{"compound": "C", "space_group": "Fd-3m", "system": "(111) surface, 10.3 Å film, hydrogen-capped", "expt.": "bulk C (diamond, Fd-3m): band gap 5.47 eV (300 K)", "method": "HSE06@PBE", "calculated E_gap [eV]": 3.5}
{"compound": "W2S3Se", "space_group": "Cm", "method": "HSE06", "calculated E_gap [eV]": 1.4}
{"compound": "orthorhombic Ti3ZrO8", "space_group": "#21", "method": "LDA+U", "calculated E_gap [eV]": 2.5}
{"compound": "monoclinic BaNCSCl(010)", "space_group": "#11", "system": "9.1 Å slab", "method": "optB86b-vdW", "calculated E_gap [eV]": 3.9}